rev-vdW-DF2 run on the reaction AlCl3I* → AlCl3* + I* on Al/Sc-terminated Al3Sc(111) finished: Al-I distance in the transition state (breaking bond) = 2.86 Å, magnitude of the transition state's imaginary frequency (rigid slab) = 69 cm-1, net Bader charge on the adsorbate in the transition state = -0.86 e, zero-point correction to the forward barrier = -0.01 eV
B2GP-PLYP-D3(BJ)//ωB97X-D3(BJ) run on gas-phase reaction e + InHCl → InH + Cl⁺ + 2e (remark: not checked against measurements) finished: thermochemical threshold energy at 0 K = 15.54 eV
HSE06-D3(BJ)//r2SCAN+rVV10 with a ωB97M-V cluster correction run on H/Si(111) at a coverage of one H on every top-layer Si atom, etch step (*Si)SiHCl2 + HF(g) + H2O(g) → *SiH + H2O(g) + SiHCl2F(g) (HF breaking the last Si-Si back bond, with H2O as the proton's relay), simulation box with 1.15 nm² in-plane area (remark: not checked against measurements) finished: co-adsorption energy of both molecules before reaction (negative if bound) = -0.72 eV, reaction energy (from the separated reactants to the separated products) = -1.04 eV, reaction energy (from the separated reactants to the adsorbed products, before desorption) = -1.56 eV, desorption energy of both gaseous products = 0.53 eV
DFT-PBEsol run on AlN(10-10) surface with each top-layer Al capped by one NH2 and each top-layer N by one H, band of the symmetric C-H stretch of CH3 bonded to N (5 modes per cell) at the reacting site after the step N-H* + Hf(NMe2)4 → N-Hf(NMe2)3* + HNMe2, computational cell 0.9 nm² in area (remark: not checked against measurements; the product may have lower forms; rough, from few k-points) finished: infrared intensity (per cell, summed over both in-plane directions) = 1000 km/mol